According to DFT-r2SCAN, a Hf(Ag) center in silver tetracyanoborate (AgBC4N4) [No. 215] (1 out of 4) has an a-axis length of 5.701 Å, a mean distance between the dopant and its 4 nearest neighbours of 2.072 Å and a per-atom volume change ΔV/V0 of -2.205 %.
At the DFT-PBEsol level, TlAgS [No. 62] shows an a-axis length of 8.886 Å, a lattice parameter b of 4.340 Å, a lattice constant c of 7.141 Å, a mass per unit volume of 8.304 g/cc, a mean NN distance of 2.692 Å and a shortest interatomic distance of 2.475 Å.
According to DFT-r2SCAN, AuCuGa2O4 [P-6m2] has an a-axis length of 2.986 Å and a lattice constant c of 11.88 Å.
At the DFT-r2SCAN level, a Mo(Ru) center in ruthenium monoboride (RuB) [No. 187] (1 out of 18) shows an a-axis length of 2.858 Å, a lattice constant c of 2.860 Å, a mean distance between the dopant and its 6 nearest neighbours of 2.208 Å and a per-atom volume change ΔV/V0 of 0.606 %.